CrTmTeO6 (space group P-31c, no. 163) by r2SCAN+U shifted to the HSE06 gap => refractive index n (λ → ∞) 1.94, high-frequency dielectric constant 3.77, index of refraction at 589 nm 1.97, long-wavelength birefringence 0.091, birefringence value (Δn) at λ = 589 nm 0.100, Abbe's number 41